Simulation summary

With HSE, we obtain for a Si dangling bond (backed by three Si) near the interface of HfSiO4 on Si(001) (0.6 Å into the Si from interface 1, the upper (001) face of Si against HfSiO4, total charge 0, reaction: Si-H + H′2 → Si-H′ + HH′) (remark: one path at one site in one model; this method missed its lab check) a forward energy barrier of 1.57 eV, an activation energy of the reverse reaction of 1.57 eV and a ΔE = E_final − E_initial of 0.00 eV.

Calculations on an intact Hf-O bond near the interface of m-HfO2(001) on amorphous SiO2 (0.3 Å into the monoclinic HfO2 from interface 1, total charge 0, reaction: Hf-O + H2S → Hf-SH + H-O) with HISS (remark: one path at one site in one model; not checked against measurements) yield a forward energy barrier of 0.85 eV, an activation energy of the reverse reaction of 0.62 eV and a ΔE = E_final − E_initial of 0.23 eV.

Calculations on a Si dangling bond (backed by three Si, a centre of the Pb family) near the interface of SiO2 on Si(001) (model 2) (1.1 Å into the Si from interface 1, total charge 0, reaction: Si-H → bare Si + H in a nearby bond) with r²SCAN (remark: one path at one site in one model; the same calculation in HSE06 missed its lab check) yield a forward energy barrier of 2.55 eV, an activation energy of the reverse reaction of 0.67 eV and a ΔE = E_final − E_initial of 1.89 eV.

Calculations on a regular As-As bond near the interface of Al2O3 on As-terminated GaAs(001) (1.5 Å into the GaAs from interface 2, the lower As-terminated (001) face of GaAs against Al2O3, total charge 0, reaction: among the atoms of As-As + H2, a step that breaks As-As, As-H, As-H, O-Al and Al-H and forms As-H, As-H and As-H) with HISS (remark: one path at one site in one model; a more direct path may be much lower; an end point may not be fully relaxed; more than one step, with one saddle converged; not checked against measurements) yield a forward energy barrier of 1.10 eV and an activation energy of the reverse reaction of 1.41 eV.

With LC-ωPBE, we obtain for a Ge DB backed by three O atoms near the Ge(110)/GeO2 interface (2.0 Å into the amorphous GeO2 from interface 2, total charge 0, reaction: Ge• + H2 → Ge-H + H) (remark: one path at one site in one model; not checked against measurements) a forward energy barrier of 1.05 eV, an activation energy of the reverse reaction of 0.13 eV and a ΔE = E_final − E_initial of 0.93 eV.

Calculations on an O-vacancy defect near the Al2O3–In0.5Ga0.5As(001) (cation-terminated) interface (2.0 Å into the amorphous Al2O3 from interface 1, the upper cation-terminated (001) face of In0.5Ga0.5As against Al2O3, total charge +2, reaction: H in the O vacancy + H on a nearby anion → the vacancy + H2) with r²SCAN (remark: one path at one site in one model; not checked against measurements) yield a forward energy barrier of 1.50 eV, an activation energy of the reverse reaction of 0.92 eV and a ΔE = E_final − E_initial of 0.58 eV.

With r²SCAN, we obtain for an O vacancy near the SiO2/GaN interface, polar faces of GaN (3.0 Å into the amorphous SiO2 from interface 1, the Ga face, (0001), of GaN against SiO2, total charge 0, reaction: Si-Si + H2O → Si-OH + H-Si) (remark: one path at one site in one model; may include a change elsewhere in the stack; not checked against measurements) a forward energy barrier of 1.00 eV, an activation energy of the reverse reaction of 1.81 eV and a ΔE = E_final − E_initial of -0.81 eV.